A (100) film of CsAgBr2 (about 10 Å thick, with Li for the outermost Ag) was studied in DFT-HSE06, where its ionization potential (IP) equals 6.05 eV.
the (110) Rb3RhH6 surface [#225] (6.1 Å thick film) was studied in DFT-r2SCAN, where its ionization potential (IP) equals 3.27 eV.
the (001) GdFeO3-type BiRhO3 surface (10.6 Å thick film) was studied in DFT-r2SCAN (remark: doubtful: the cells may differ in a second way, such as a distortion that only some of them made, so their differences needn't come from the stated change), where its ionization potential (IP) equals 4.77 eV.
Within HISS, a two-dimensional crystal of PdF4 [#64] (2-layer) is found to have an ionization potential (IP) of 11.77 eV.
Within DFT (LDA), the (010) NaCa3Bi2H surface [#71] (9.4 Å thick film) is found to have an ionization potential (IP) of 2.53 eV.
the (110) SrCaGe surface [#216] (13.0 Å thick film) was studied in PBEsol+D3(BJ), where its ionization potential (IP) equals 2.39 eV.
the (001) RbCu2I3 surface [#62] (16.6 Å thick film) was studied in DFT-r2SCAN, where its ionization potential (IP) equals 5.33 eV.
Within DFT-r2SCAN, the (110) Mg2TaN3 surface [#15] (9.9 Å thick film) is found to have an ionization potential (IP) of 4.48 eV.
The (010) surface of Bi3PS3 [P21/m] (10.2 Å film) was studied in PBEsol+D3(BJ), where its ionization potential (IP) equals 4.77 eV.
Sb replacing Mo (8-fold site) in a sheet of MoSTe (site fraction 1/12) was studied in DFT-r2SCAN, where its ionization potential (IP) equals 5.09 eV.
the (101) Rb2OsO4 surface [#121] (5.1 Å thick film) was studied in DFT-HSE06, where its ionization potential (IP) equals 4.34 eV.
the (11-20) Li4CaSb2 surface [#166] (9.3 Å thick film) was studied in DFT-HSE06, where its ionization potential (IP) equals 4.26 eV.